First-principles data

According to PBEsol, monoclinic (P21/c) HfO2 with Y on 6.25% of the cation sites, Si on 3.12% of the cation sites and compensating vacancies on 1.56% of the O sites (stress-free, one quasi-random Hf29Y2SiO63 cell) (remark: not checked against measurements) has a short lattice constant of the pseudocubic cell of 5.119 Å, an intermediate pseudocubic lattice constant of 5.175 Å and a largest pseudocubic lattice parameter of 5.304 Å. At the r2SCAN+rVV10 level, tetragonal (P42/nmc) HfO2 with Sc on 6.25% of the cation sites and compensating vacancies on 1.56% of the O sites (clamped to the polar phase's (111) plane at +2% biaxial strain, in its own lowest orientation, one quasi-random Hf30Sc2O63 cell) (remark: not checked against measurements; the tetragonal cell is distorted, and is tetragonal only on average) shows a short lattice constant of the pseudocubic cell of 5.078 Å, an intermediate pseudocubic lattice constant of 5.078 Å and a largest pseudocubic lattice parameter of 5.196 Å. At the LDA level, Gd-substituted polar orthorhombic ZrO2 with Gd on 6.25% of cation sites and 1.56% of the O sites vacant to compensate it (polar-phase (001) in-plane lattice, ε∥ = +2%, this phase in its lowest-energy epitaxial orientation, single quasirandom Zr30Gd2O63 supercell) (remark: not checked against measurements) shows a short lattice constant of the pseudocubic cell of 4.975 Å, an intermediate pseudocubic lattice constant of 5.143 Å and a largest pseudocubic lattice parameter of 5.320 Å. At the r2SCAN level, antipolar Pbca Hf0.5Zr0.5O2 co-doped with 6.25% Y and 3.12% Ge on the cation sublattice and charge-compensated by 1.56% vacancies on the O sublattice (fully relaxed, single Zr15Hf14Y2GeO63 SQS) (remark: not checked against measurements) shows a short lattice constant of the pseudocubic cell of 5.049 Å, an intermediate pseudocubic lattice constant of 5.082 Å and a largest pseudocubic lattice parameter of 5.256 Å. At the LDA level, t-ZrO2 (space group P42/nmc) with 3.12% Sn on cation sites and 3.12% uncompensated V_O per O site (fully relaxed, single Zr31SnO62 SQS) (remark: not checked against measurements) shows a short lattice constant of the pseudocubic cell of 5.034 Å, an intermediate pseudocubic lattice constant of 5.038 Å and a largest pseudocubic lattice parameter of 5.109 Å. At the LDA level, 6.25 cat.% Sr-doped monoclinic (P21/c) ZrO2 with charge-compensating vacancies on 3.12% of the oxygen sites and the dopants filling consecutive cation planes perpendicular to the c axis of the polar phase (no applied stress or strain, modeled with a Zr30Sr2O62 cell) (remark: not checked against measurements) shows a short lattice constant of the pseudocubic cell of 5.132 Å, an intermediate pseudocubic lattice constant of 5.185 Å and a largest pseudocubic lattice parameter of 5.256 Å. At the PBEsol level, tetragonal (P42/nmc) Hf0.5Zr0.5O2 with Si on 6.25% of the cation sites (clamped to the polar phase's (001) plane at -3% biaxial strain, in its own lowest orientation, one quasi-random Hf15Zr15Si2O64 cell) (remark: not checked against measurements; the tetragonal cell is distorted, and is tetragonal only on average) shows a short lattice constant of the pseudocubic cell of 4.867 Å, an intermediate pseudocubic lattice constant of 5.124 Å and a largest pseudocubic lattice parameter of 5.257 Å. According to r2SCAN+rVV10, vacancy-compensated Mg-doped Hf0.5Zr0.5O2 (monoclinic, P21/c) with 3.12% Mg on cation sites and 1.56% vacancies on O sites (polar-phase (001) in-plane lattice, ε∥ = -3%, this phase in its lowest-energy epitaxial orientation, single quasirandom Zr16Hf15MgO63 supercell) (remark: not checked against measurements) has a short lattice constant of the pseudocubic cell of 4.887 Å, an intermediate pseudocubic lattice constant of 5.084 Å and a largest pseudocubic lattice parameter of 5.396 Å. According to r2SCAN+rVV10, polar orthorhombic (Pca21) ZrO2 with Ge on 6.25% of the cation sites (clamped to the polar phase's (111) plane at +1% biaxial strain, in its own lowest orientation, one quasi-random Zr30Ge2O64 cell) (remark: not checked against measurements) has a short lattice constant of the pseudocubic cell of 5.051 Å, an intermediate pseudocubic lattice constant of 5.075 Å and a largest pseudocubic lattice parameter of 5.328 Å. According to LDA, monoclinic (P21/c) Hf0.25Zr0.75O2 with Y on 12.5% of the cation sites and compensating vacancies on 3.12% of the O sites (stress-free, one quasi-random Zr21Hf7Y4O62 cell) (remark: not checked against measurements) has a short lattice constant of the pseudocubic cell of 5.124 Å, an intermediate pseudocubic lattice constant of 5.179 Å and a largest pseudocubic lattice parameter of 5.266 Å. According to LDA, undoped tetragonal ZrO2 (P42/nmc) with charge-uncompensated vacancies on 3.12% of O sites (no applied stress or strain, modeled with a Zr32O62 cell) (remark: not checked against measurements) has a short lattice constant of the pseudocubic cell of 5.026 Å, an intermediate pseudocubic lattice constant of 5.027 Å and a largest pseudocubic lattice parameter of 5.102 Å. At the PBEsol level, monoclinic (P21/c) HfO2 with Nd on 18.8% of the cation sites and compensating vacancies on 4.69% of the O sites (stress-free, one quasi-random Hf26Nd6O61 cell) (remark: not checked against measurements) shows a short lattice constant of the pseudocubic cell of 5.193 Å, an intermediate pseudocubic lattice constant of 5.236 Å and a largest pseudocubic lattice parameter of 5.323 Å. According to r2SCAN+rVV10, Hf0.5Zr0.5O2 in the antipolar Pbca phase with Sc substituting on 6.25% of cation sites and O-site vacancies on 1.56% (compensating) plus 1.56% (uncompensated) of O sites (fully relaxed, single Hf15Zr15Sc2O62 SQS) (remark: not checked against measurements) has a short lattice constant of the pseudocubic cell of 5.014 Å, an intermediate pseudocubic lattice constant of 5.065 Å and a largest pseudocubic lattice parameter of 5.230 Å. According to PBEsol, the P21/c phase of HfO2 (cell relaxed to zero stress) has a short lattice constant of the pseudocubic cell of 5.098 Å, an intermediate pseudocubic lattice constant of 5.175 Å and a largest pseudocubic lattice parameter of 5.272 Å. At the PBEsol level, t-phase Hf0.75Zr0.25O2 (P42/nmc) with 6.25% Ga (cation-site basis) and 1.56% compensating O vacancies (O-site basis) (fully relaxed, single Hf23Zr7Ga2O63 SQS) (remark: not checked against measurements; the tetragonal cell is distorted, and is tetragonal only on average; the atoms moved further after the cell was relaxed, which leaves some stress) shows a short lattice constant of the pseudocubic cell of 5.051 Å, an intermediate pseudocubic lattice constant of 5.063 Å and a largest pseudocubic lattice parameter of 5.161 Å. According to PBEsol, Sr-substituted polar orthorhombic HfO2 with Sr on 3.12% of cation sites and 1.56% of the O sites vacant to compensate it (polar-phase (111) in-plane lattice, ε∥ = +3%, this phase in its lowest-energy epitaxial orientation, single quasirandom Hf31SrO63 supercell) (remark: not checked against measurements) has a short lattice constant of the pseudocubic cell of 5.087 Å, an intermediate pseudocubic lattice constant of 5.112 Å and a largest pseudocubic lattice parameter of 5.309 Å.